gaseous ZnCl(acac), name: (acetylacetonato)chlorozinc
functional: ωB97M-V//ωB97X-D3(BJ)
energy of the relaxed cation relative to the cation at the neutral geometry: -0.41 eV
negative-ion energy change on relaxing from the neutral's geometry: -0.28 eV

gaseous Mo(C4H6)(CO)4, name: (butadiene)tetracarbonylmolybdenum
functional: ωB97M-V//ωB97X-D3(BJ)
energy of the relaxed cation relative to the cation at the neutral geometry: -0.32 eV
E(anion, rearranged minimum) − E(anion, neutral geometry): -0.29 eV

gaseous Sn(NMe2)4, name: tetrakis(dimethylamido)tin (TDMASn)
functional: ωB97M-V//ωB97X-D3(BJ)
energy of the relaxed cation relative to the cation at the neutral geometry: -0.57 eV

gaseous SnHF, name: fluorohydridotin
functional: ωB97M-V//ωB97X-D3(BJ)
energy of the relaxed cation relative to the cation at the neutral geometry: -0.15 eV
negative-ion energy change on relaxing from the neutral's geometry: -0.08 eV

gaseous GeMe3(Me-amd), name: (N,N'-dimethylacetamidinato)trimethylgermane
functional: ωB97M-V//ωB97X-D3(BJ)
energy of the relaxed cation relative to the cation at the neutral geometry: -0.33 eV

gaseous SiMe3(NEt2), name: (diethylamino)trimethylsilane
functional: ωB97M-V//ωB97X-D3(BJ)
energy of the relaxed cation relative to the cation at the neutral geometry: -0.41 eV

gaseous Al(EtCp), name: (ethylcyclopentadienyl)aluminium
functional: ωB97M-V//ωB97X-D3(BJ)
energy of the relaxed cation relative to the cation at the neutral geometry: -0.36 eV

gaseous Ru(NMe2), name: (dimethylamido)ruthenium
functional: ωB97M-V//ωB97X-D3(BJ)
remark: a ground state's spin is unsure; not a one-electron transition, so may not be a spectrum's first strong band
energy of the relaxed cation relative to the cation at the neutral geometry: -0.04 eV

gaseous SiF2(NH3), name: amminedifluorosilicon
functional: ωB97M-V//ωB97X-D3(BJ)
energy of the relaxed cation relative to the cation at the neutral geometry: -0.77 eV

gaseous SeF2, name: selenium difluoride
functional: ωB97M-V//ωB97X-D3(BJ)
energy of the relaxed cation relative to the cation at the neutral geometry: -0.18 eV
negative-ion energy change on relaxing from the neutral's geometry: -1.77 eV

gaseous MoOCl(NEtMe), name: chloro(ethylmethylamido)oxomolybdenum
functional: ωB97M-V//ωB97X-D3(BJ)
remark: a ground state's spin is unsure; spin-contaminated
energy of the relaxed cation relative to the cation at the neutral geometry: -0.45 eV

gaseous Si5H12, name: neopentasilane
functional: ωB97M-V//ωB97X-D3(BJ)
energy of the relaxed cation relative to the cation at the neutral geometry: -0.92 eV

gaseous TaEtCl4, name: tetrachloro(ethyl)tantalum
functional: ωB97M-V//ωB97X-D3(BJ)
energy of the relaxed cation relative to the cation at the neutral geometry: -1.55 eV
negative-ion energy change on relaxing from the neutral's geometry: -0.29 eV

gaseous GeMe3(NH2), name: aminotrimethylgermane
functional: ωB97M-V//ωB97X-D3(BJ)
energy of the relaxed cation relative to the cation at the neutral geometry: -0.64 eV

gaseous TaF5(OMe2), name: (dimethyl ether)pentafluorotantalum
functional: ωB97M-V//ωB97X-D3(BJ)
ΔE for relaxation of the cation from the neutral geometry to a weakly bound fragment complex: -1.24 eV

gaseous 1,2,4,5-C6H2F4, name: 1,2,4,5-tetrafluorobenzene
functional: ωB97M-V//ωB97X-D3(BJ)
energy of the relaxed cation relative to the cation at the neutral geometry: -0.36 eV